DFT results

## hydroxylated wurtzite ZnO(0001), with 5.6 bridging OH per nm², C atom (bonded to O, and to O and Zn of the surface) of intact adsorbed CO, coverage 0.92 per nm²
r²SCAN ΔSCF on r²SCAN+rVV10 geometries results
remark: the slab has an unscreened polarization field; the slab's own field lowers the top's lines by roughly 0.2 eV against the substrate's; a bond of the surface opens
BE(C 1s) relative to E_vac of the surface prior to adsorption (single-line experimental calibration): 289.99 eV